## initially bare Si(100), with buckled dimers (p(2×2)), after adding 13.5 F per nm², one impact of a neutral 25 eV Ar atom, incident along the normal, on a line that passes 1.99 Å from F 0.9 Å above the top and 1.23 Å from F 0.2 Å below the top, slab at 0 K, depths below the host's highest atom, negative above it
r2SCAN molecular dynamics results
remark: one trajectory, not a mean
E_kin of the projectile at 32.7 fs: 14.28 eV
E_kin of the projectile at 40.5 fs: 11.43 eV
E_kin of the projectile at 89.6 fs: 1.52 eV
E_kin of the projectile at 161.6 fs: 2.11 eV
E_kin of the projectile at 215.6 fs: 2.69 eV
E_kin of the projectile at 269.6 fs: 2.67 eV